Calculated properties

| crystal | space group | case | method | remark | result |
|---|---|---|---|---|---|
| GaN | - | complex of a substitutional boron impurity at the gallium site and a substitutional scandium impurity at the gallium site, charge +1, Cs symmetry, local vibrational mode: the highest of 8, mainly a stretch of N-B | r²SCAN | - | harmonic vibrational frequency shift on substituting ¹⁰B for the defect's ¹¹B 32.9 cm⁻¹; ν_harm(¹⁵N) − ν_harm(¹⁴N) for substitution of one N at a distance of 1.49 Å from the defect B -8.6 cm⁻¹ |
| AlAs | - | complex of a substitutional carbon impurity at the arsenic site and a substitutional tellurium impurity at the arsenic site, charge 0, Cs symmetry, local vibrational mode: the highest of 13 found about its light atoms, mainly a stretch of Al-C | r²SCAN | further local modes may be missing | change in harmonic wavenumber when the defect's carbon-12 atom is replaced by carbon-13 -20.7 cm⁻¹ |
| cubic Y2O3 | - | native oxygen interstitial, charge +1, C1 symmetry, local vibrational mode: the only one, mainly a stretch of O-O | r²SCAN | its lab check passed, but had no case like this | Δω_harm (¹⁶O → ¹⁸O at the defect O) -29.6 cm⁻¹; isotopic shift in harmonic frequency on substituting ¹⁸O for ¹⁶O at a site 1.35 Å from the defect's O -29.1 cm⁻¹ |
| wurtzite BeO | - | complex of a substitutional boron impurity at the beryllium site and a substitutional boron impurity at the beryllium site, charge 0, C1 symmetry, local vibrational mode: the 2nd highest of 2, shared by the defect's B and B | r²SCAN | its lab check passed, but had no case like this; may lie within the host's longitudinal optical band | vibrational isotope shift Δν in the harmonic approximation with both B atoms of the complex changed from ¹¹B to ¹⁰B 33.1 cm⁻¹ |
| InP | - | complex of a substitutional nitrogen impurity at the phosphorus site and phosphorus on the indium site, charge 0, C3v symmetry, local vibrational mode: the highest of 7 found about its light atoms, 2-fold degenerate | r²SCAN | further local modes may be missing | harmonic ¹⁴N → ¹⁵N isotope shift for the defect N atom -18.7 cm⁻¹ |
| hexagonal La2O3 | - | complex of a substitutional hafnium impurity at the lanthanum site and a substitutional nitrogen impurity at the oxygen site, charge 0, at a 4-fold site of O, C3v symmetry, local vibrational mode: the 3rd highest of 3, mostly of atoms other than the defect's N, 2-fold degenerate | r²SCAN | its lab check passed, but had no case like this; may lie within the host's longitudinal optical band | harmonic ¹⁴N → ¹⁵N isotope shift for the defect N atom -0.4 cm⁻¹ |
| wurtzite ZnO | P63mc | Ag on Zn's site next to interstitial Li, charge 0, Cs symmetry, local vibrational mode: the 6th highest of 6, mostly of atoms other than the defect's Li, in a phonon gap | r²SCAN | its lab check passed, but had no case like this | harmonic frequency shift on replacing the defect's ⁷Li with ⁶Li 0.6 cm⁻¹; change in harmonic vibrational frequency on ¹⁸O labelling of one ¹⁶O lying 1.82 Å from the Li of the defect -9.2 cm⁻¹ |
| 2H-MoS2 | P63/mmc | C on S's site next to N on S's site, 2H polytype, at the measured lattice, charge -1, C3v symmetry, local vibrational mode: the highest of 4, 2-fold degenerate | r²SCAN | - | change in harmonic wavenumber when the defect's carbon-12 atom is replaced by carbon-13 -25.8 cm⁻¹ |